First-principles data

Crystal & System & Method & Remark & Result \\
\hline
borazine adsorbed on hydroxylated α-Al2O3(0001), with 15.3 bridging OH per nm² & coverage 0.73 per nm², intact & HSE06-D3//r2SCAN+rVV10 & not checked against measurements & adsorption energy, negative when adsorption is favourable -0.61 eV \\
Si$_2$H$_6$ adsorbed on the hydrogen-terminated Si$_{0.5}$Ge$_{0.5}$(100) surface with a (2×1) dimer reconstruction and a single H on each dimer atom & coverage 0.82 per nm², intact & RPBE-D3//r2SCAN+rVV10 & not checked against measurements; one random arrangement of the alloy & adsorption energy, negative when adsorption is favourable -0.30 eV \\
HfI$_4$ adsorbed on H-terminated Si(100)-(2×1) with one H per dimer atom & coverage 0.85 per nm², intact & ωB97M-V//r2SCAN+rVV10 & not checked against measurements & adsorption energy, negative when adsorption is favourable -0.63 eV \\
MoCl$_5$ adsorbed on Ru(0001) precovered with 1 ML H in fcc hollows & coverage 0.99 per nm², intact & r2SCAN+rVV10 & not checked against measurements & adsorption energy, negative when adsorption is favourable -0.84 eV \\
C$_2$H$_4$ on clean AlN(10$\bar{1}$0) & coverage 1.08 per nm², intact & ωB97M-V//r2SCAN+rVV10 & not checked against measurements & adsorption energy, negative when adsorption is favourable -1.70 eV \\
iPrOH adsorbed on β-Si3N4(0001) with 6.0 NH2 and 6.0 NH per nm² & coverage 0.67 per nm², intact & rev-vdW-DF2//r2SCAN+rVV10 & not checked against measurements & adsorption energy, negative when adsorption is favourable -0.54 eV \\
O$_2$ on fluorinated bixbyite In$_2$O$_3$(111) (3.4 bridging F/nm²) & coverage 0.56 per nm², intact & ωB97M-V//r2SCAN+rVV10 & not checked against measurements & adsorption energy, negative when adsorption is favourable -0.22 eV \\
Zn(iPr-amd)(C2H5) adsorbed on Cu(111) & iPr-amd: N,N'-diisopropylacetamidinate & r2SCAN+rVV10//rev-vdW-DF2 & the same calculation in rev-vdW-DF2 missed its lab check; some starts fell apart, so it may be short-lived & surface binding energy of the adsorbate, E$_b$ (negative if bound) -2.03 eV; ΔE$_{form}$ (ref. Zn(s), CH$_4$(g), NH$_3$(g), H$_2$(g)) 7.88 eV \\
SiMe3Cl adsorbed on bare monoclinic HfO2(-111) & coverage 0.76 per nm², intact & HSE06-D3//r2SCAN+rVV10 & not checked against measurements; at best metastable, as a reacted form is lower in r2SCAN+rVV10 & adsorption energy, negative when adsorption is favourable -1.00 eV \\
HfCp(NMe2)3 adsorbed on a free monolayer of h-BN & coverage 0.74 per nm², intact & RPBE-D3//r2SCAN+rVV10 & not checked against measurements & adsorption energy, negative when adsorption is favourable -0.64 eV \\
CO$_2$ on dried a-SiO$_2$, free OH density 1.4 × 10¹⁴ cm⁻², with strained, exposed Si & coverage 0.69 per nm², intact & HSE06-D3//r2SCAN+rVV10 & the same calculation in r2SCAN+rVV10 missed its lab check; one small patch, and a learned potential made the glass; the surface is metastable, as it has a lower form; at best metastable, as a reacted form is lower in r2SCAN+rVV10 & adsorption energy, negative when adsorption is favourable -0.34 eV \\
H$_2$S adsorbed on Cl-terminated Ge(100)-(2×1) with one Cl per dimer atom & coverage 0.78 per nm², intact & rev-vdW-DF2//r2SCAN+rVV10 & not checked against measurements & adsorption energy, negative when adsorption is favourable -0.15 eV \\
AlMe2(OiPr) adsorbed on Ir(111), with a quarter layer of O in fcc hollows (2×2) & coverage 0.98 per nm², intact & rev-vdW-DF2 & not checked against measurements; counts from the monomer, though the vapour can be largely dimers; at best metastable, as a reacted form is lower in r2SCAN+rVV10 & adsorption energy, negative when adsorption is favourable -2.03 eV \\
HBr adsorbed on bare anatase TiO2(101) & coverage 0.86 per nm², intact & RPBE-D3//r2SCAN+rVV10 & not checked against measurements; at best metastable, as a reacted form is lower in r2SCAN+rVV10 & adsorption energy, negative when adsorption is favourable -0.32 eV \\
Mo(PhEt)2 adsorbed on Mo(110) precovered with 9.1 NH per nm² & 1.75 nm² cell, PhEt: ethylbenzene & optB88-vdW//rev-vdW-DF2 & the same calculation in rev-vdW-DF2 missed its lab check on clean surfaces; the program warned about an electronic state & surface binding energy of the adsorbate, E$_b$ (negative if bound) -1.09 eV \\
W((CH3)3CN)2(N(CH3)2)2 adsorbed on Si-terminated tetragonal WSi2(112) & - & r2SCAN+rVV10//rev-vdW-DF2 & the same calculation in rev-vdW-DF2 missed its lab check & surface binding energy of the adsorbate, E$_b$ (negative if bound) -3.22 eV; ΔE$_{form}$ (ref. W(s), CH$_4$(g), NH$_3$(g), H$_2$(g)) 8.39 eV \\